First-principles data

formula & symmetry & method & result \\
\hline
monoclinic Hg$_2$In$_4$P$_5$Se & Cm, monoclinic & r²SCAN+rVV10, with independent particles & film extinction coefficient at 193 nm 2.23; film n at 193 nm 1.48; thickness for OD 3 at 193 nm 49 nm \\
rhombohedral CoRuSi$_2$ & R3, rhombohedral & r²SCAN, with independent particles & film extinction coefficient at 193 nm 2.37; film n at 193 nm 2.79 \\
orthorhombic La$_2$HPO$_2$ & Imm2, orthorhombic & r²SCAN+D4 with the gap of HSE06, with independent particles & film extinction coefficient at 193 nm 1.16; film n at 193 nm 2.50 \\
cubic AlTa$_4$Se$_8$ & F$\bar{4}$3m, cubic & r²SCAN, with independent particles & film extinction coefficient at 193 nm 2.66; film n at 193 nm 2.37; thickness for OD 3 at 193 nm 39 nm \\
monoclinic LuTiTaO$_6$ & P2$_1$/c, monoclinic & r²SCAN with the gap of HSE06, with independent particles & film extinction coefficient at 193 nm 0.98; film n at 193 nm 2.83 \\
monoclinic Pd$_5$Au$_2$O$_8$ & C2/m, monoclinic & r²SCAN with the gap of HSE06, with independent particles & film extinction coefficient at 193 nm 1.35; film n at 193 nm 2.36 \\
Cu3Nb2O8 & P-1 & r²SCAN+U with the gap of HSE06, with independent particles & film extinction coefficient at 193 nm 1.23; film n at 193 nm 2.62 \\
orthorhombic La$_4$O$_4$Se$_3$ & Amm2, orthorhombic & r²SCAN+rVV10 with the gap of HSE06, with independent particles & film extinction coefficient at 193 nm 1.20; film n at 193 nm 2.45 \\
Mg2Hg2Te3I2 & P-4m2 & r²SCAN+rVV10 with the gap of HSE06, with independent particles & film extinction coefficient at 193 nm 1.86; film n at 193 nm 2.35 \\
La4O4TeSe & Cmmm & r²SCAN+rVV10 with the gap of HSE06, with independent particles & film extinction coefficient at 193 nm 1.17; film n at 193 nm 2.34 \\
hexagonal Mo$_3$N$_4$ & P6$_3$/m, hexagonal & r²SCAN, with independent particles & film extinction coefficient at 193 nm 2.02; film n at 193 nm 2.28 \\
triclinic Ga$_2$Al$_3$SeI$_9$ & P1, triclinic & r²SCAN with the gap of HSE06, with independent particles & film extinction coefficient at 193 nm 1.24; film n at 193 nm 2.21 \\
tetragonal Ta$_4$GeTe & P4/nmm, tetragonal & r²SCAN, with independent particles & film extinction coefficient at 193 nm 2.70; film n at 193 nm 1.76; thickness for OD 3 at 193 nm 39 nm \\
tetragonal aluminum diboride & I4$_1$/amd, tetragonal & r²SCAN, with independent particles & film extinction coefficient at 193 nm 2.76; film n at 193 nm 2.55; thickness for OD 3 at 193 nm 37 nm \\
triclinic copper tungstate & - & r²SCAN+U with the gap of HSE06, with independent particles & film extinction coefficient at 193 nm 1.50; film n at 193 nm 2.50 \\
Os3AgB2 & P-6m2 & r²SCAN+rVV10, with independent particles & film extinction coefficient at 193 nm 1.97; film n at 193 nm 1.90; thickness for OD 3 at 193 nm 54 nm \\